First-principles data

r2SCAN predicts that orthorhombic Ca2 Ru2 Si1 [Immm, no. 71] has a mass per unit volume of 5.19 g cm⁻³, a decomposition energy (negative if stable) of 106 meV/atom, an E_coh of 4.61 eV atom⁻¹ and a DOS at E_F of 0.39 per eV per atom.

r2SCAN+rVV10 gives rhombohedral Br7 Ge1 P1 [R3m, no. 160] a mass per unit volume of 3.30 g cm⁻³, a decomposition energy (negative if stable) of 49 meV/atom and an E_coh of 2.50 eV atom⁻¹.

r2SCAN+rVV10 predicts that monoclinic H2 Na2 O1 [P21/m, no. 11] has a mass per unit volume of 1.85 g cm⁻³, a decomposition energy (negative if stable) of 27 meV/atom and an E_coh of 2.93 eV atom⁻¹.

r2SCAN gives Bi2SnS4 [R-3m] a mass per unit volume of 5.94 g cm⁻³, a decomposition energy (negative if stable) of 45 meV/atom and an E_coh of 3.21 eV atom⁻¹.